When a neutral Ta vacancy in Ta3Ni2Si (space group Fd-3m) (24-atom cell, from the pure elements) is calculated with DFT-r2SCAN (remark: doubtful: it includes the strain energy of another functional's geometry), the ΔEf is 2.43 eV.
When the (111) facet of α-Sn (15.1-Å-thick slab passivated with hydrogen) is calculated with r2SCAN+rVV10, the theoretical min. direct gap is 0.180 eV. As measured, bulk Sn (α, Fd-3m) has a band gap of 0.0 eV (300 K).
We ran DFT-HSE06 on a Se atom occupying an As lattice site (site 1 of 2) in Al7P2As2Sb3 (space group Cm) (1 in every 6 substituted) (remark: doubtful: the step to a band edge, which was taken from another method's bands, may not hold here) and found that its theoretical occupied-unoccupied gap is 0.000 eV.
We ran DFT-PBEsol on an O atom occupying a N lattice site (site 1 of 3) in ordered Ga0.25Sc0.75N (space group Pmmm) (25% O doping) and found that its lattice parameter a is 3.109 Å, its b is 4.446 Å, its lattice constant c is 6.190 Å, its average distance from the impurity site to the 6 nearest atoms is 2.230 Å and its relative variation of the volume per atom is -1.089 %.